r²SCAN gives Mg migration by the interstitial mechanism in diamond-cubic Ge in Fd-3m (path: the lowest for long-range travel, charge +2) a migration barrier of 0.78 eV. transition-state theory on optB88-vdW//r²SCAN+rVV10 (no better than guessing on published processes) gives the initial uptake of (2,4-dimethylpentadienyl)(ethylcyclopentadienyl)ruthenium after the inhibitor butanal (100 Pa; a layer with a one-molecule gap in each cell wherever it stays) on bare TiN(100) surface versus an amorphous SiO2 surface with 4.1 OH per nm² (at 10 Pa precursor) (remark: r2SCAN+rVV10 missed its lab check on sticking probabilities; first steps on ideal surfaces, not a film's selectivity; one patch of a glass that a learned potential made; the limits are for a further step that takes 1 s or no time; the slab has a lower form; this approach missed its lab check on selectivity; uptake on SiO2 is rough; uptake on TiN(100) may be too low) a lower limit of log10 of the uptake rate on TiN(100) over that on SiO2 (150 °C) of -52.8 and a upper limit of log10 of the uptake rate on TiN(100) over that on SiO2 (150 °C) of -48.5. LAK on r²SCAN geometries predicts that an In atom (bonded to 6 O at 2.08 to 2.45 Å) in a-InGaZnO4 obtained at a quenching rate of 270 K ps⁻¹ (quenched structure 5, no defects) (remark: such values missed their lab check, which had only other elements; a learned potential made the glass) has a quadrupole coupling C_Q of ¹¹⁵In of -262 MHz. r²SCAN+rVV10 predicts that an unsupported (110) thin film of polar orthorhombic HfO2 (space group Pmn21) with a thickness of 5 metal-atom layers (H2O adsorbed on both surfaces at 2 per 47 Å² each, indexed to lattice parameters 3.4, 5.1 and 3.8 Å) (remark: not checked against measurements; sensitive to the arrangement of H) has a mean bond length of O bound to 3 cations (at the face with the lower vacuum level) of 2.12 Å, a mean Bader charge of O bound to 3 cations (at the face with the lower vacuum level) of -1.31 e, a mean bond length of O bound to 4 cations (at the face with the lower vacuum level) of 2.21 Å, a mean Bader charge of O bound to 4 cations (at the face with the lower vacuum level) of -1.36 e, a mean bond length of OH bound to 1 cation (at the face with the lower vacuum level) of 2.05 Å and a mean Bader charge of OH bound to 1 cation (at the face with the lower vacuum level) of -0.66 e. RPBE//rev-vdW-DF2 gives CH2NH* on Mo(111) (remark: the same calculation in rev-vdW-DF2 missed its lab check) an adsorption energy (negative if bound) of -1.61 eV and a formation energy (against CH4(g), NH3(g) and H2(g)) of 0.85 eV. r²SCAN predicts that an O vacancy (charge +1; the missing O was bonded to 2 Ga and 1 Zn; nearest metals Ga at 1.8 Å, Ga at 1.9 Å, Zn at 2.2 Å, Zn at 3.6 Å and Zn at 3.7 Å) in amorphous indium gallium zinc oxide with an atomic ratio of In:Ga:Zn = 1:4:1 (remark: not checked against measurements; a learned potential made the glass; this form is never the stable one in HSE06) has a standard deviation of the whole ESR pattern from In, Ga and H hyperfine splittings of 59.1 mT, a standard deviation of the whole ESR pattern from In, Ga and H hyperfine splittings (without the nucleus that adds most) of 24.5 mT and a participation ratio of the spin (as a share of a cell of about 170 atoms) of 0.047. ωB97X-D3(BJ) gives gaseous TaF4(NHMe) (name: tetrafluoro(methylamido)tantalum) a largest F-Ta-N angle of 118 degrees. r²SCAN molecular dynamics predicts that the recoil ejection of Br from the surface of Si(100)-(2×1), with one H on each dimer atom, then modified (H replaced by Br: 0.8 per nm²) (kick along the outward normal to the Br atom, which has 1 Br-Si bond to the surface and is outermost, 1.18 nm² cell at 0 K) (remark: this method missed its lab check on differences between elements' cohesive energies) has a threshold recoil energy of 4.80 eV and a ratio of the threshold recoil energy to the frozen-atom removal energy of 1.31. HSE06 gives Gd+Ta co-substituted ZrO2 with the tetragonal P42/nmc structure (cation-site fractions: 6.25% Gd, 6.25% Ta) (zero external stress, random alloy modelled by one Zr28Gd2Ta2O64 SQS) (remark: not checked against measurements) a mean optical permittivity of 4.70. r²SCAN predicts that a Ga atom (bonded to 4 O; 3.67 Å from the defect) at an O vacancy (charge 0; the missing O was bonded to 3 Ga; nearest metals Ga at 1.5 Å, Ga at 1.6 Å, Ga at 2.2 Å, Ga at 3.4 Å and Ga at 3.7 Å) in amorphous gallium zinc oxide with an atomic Ga:Zn ratio of 5:1 (remark: not checked against measurements; a learned potential made the glass; with the core hole its sign may differ) has an initial-state Ga 1s binding-energy shift (relative to its element's mean in the defect-free film) of 0.34 eV and an initial-state Ga 1s binding-energy shift (relative to the same atom without the defect) of -0.01 eV. PBEsol + Boltzmann transport predicts that RhMg2 in I4/mmm, #139 (remark: the same calculation in r2SCAN missed its lab check) has an electron mean free path at 295 K, as ρλ over the phonon-limited resistivity (along a) of 21.2 nm, an electron mean free path at 295 K, as ρλ over the phonon-limited resistivity (along c) of 21.3 nm, a current-weighted electron mean free path at 295 K (along a) of 22.5 nm and a current-weighted electron mean free path at 295 K (along c) of 22.4 nm. r²SCAN predicts that an In atom (bonded to 5 O; 3.48 Å from the defect) at an O vacancy (charge +2; the missing O was bonded to 2 Ga and 1 Zn; nearest metals Zn at 2.1 Å, Ga at 2.3 Å, Ga at 2.8 Å, Zn at 3.1 Å and In at 3.1 Å) in amorphous indium gallium zinc oxide with an atomic ratio of In:Ga:Zn = 2:1:2 (remark: such values missed their lab check, which had only other elements; a learned potential made the glass) has a quadrupole coupling C_Q of ¹¹⁵In of -176 MHz and a field-gradient asymmetry η of 0.83.